amorphous phase of InGaZnO$_4$ (3 K/ps quench), O atom (bonded to 2 In, 1 Ga and 1 Zn; 3.21 Å from the defect) at an O vacancy holding two H (charge +2; as one H on metal and a hydroxyl; the missing O was bonded to 1 In, 1 Ga and 1 Zn; nearest metals In at 2.0 Å, Ga at 2.0 Å, Zn at 2.5 Å, Zn at 2.9 Å and Ga at 2.9 Å) by r2SCAN (remark: such values missed their lab check; a learned potential made the glass) => NQCC C_Q for ¹⁷O -2.69 MHz, asymmetry parameter η of the electric field gradient tensor 0.59